Simulation summary

Within r²SCAN+SOC, tetragonal LaAu2ZnSi (I-4m2, #119) is found to have a heat of formation of -0.67 eV atom⁻¹.

tetragonal BeAg2TiS4 (I-42m, #121) (-2% axial strain in the [100] direction) was studied in PBEsol+DMFT, where its calculated energy band gap equals 0.96 eV.

Within PET-MAD-S 1.6 (machine-learned potential), PtCoO2 (R-3m) (-1.2% biaxial strain in the (0001) plane) is found to have an atomic volume of 10.0 Å³/atom.

Within BEEF-vdW, triclinic BaSrPd4Sn4 (P-1, #2) is found to have a heat of formation of -0.69 eV atom⁻¹.